DFT results

Si (space group Fd-3m, no. 227), As_i at the undissociated 60° dislocation core, Burgers vector 1/2⟨110⟩, line along ⟨110⟩, glide plane (111), core structure: glide set, with a 5/7 ring and its core atoms paired along the line, one defect per 15.4 Å of line | DFT (r2SCAN) | As nearest-neighbour distance at the dislocation core (q = 0): 2.31 angstrom | net atomic charge of As at the dislocation core from Löwdin population analysis, charge state 0: -0.10 e | Hirshfeld magnetic moment of As at the dislocation core in charge state 0: 0.02 μ_B | distance of the lowest-energy site from the dislocation core centre, charge state 0: 1.5 angstrom | ΔV/V (Voronoi) of its most favorable site in the clean core (q = 0): 1.2 %